PbYb(110) slab [P4/mmm, No. 123], 5.0 Å thin film
functional: r²SCAN
remark: doubtful
electronic density of states near the Fermi level (within about 0.2 eV): 0.897 states/eV per atom

InAuPd<sub>4</sub>(100) slab [C2/m, No. 12], 16.8 Å thin film
functional: GGA-PBEsol
remark: doubtful
electronic density of states near the Fermi level (within about 0.2 eV): 0.565 states/eV per atom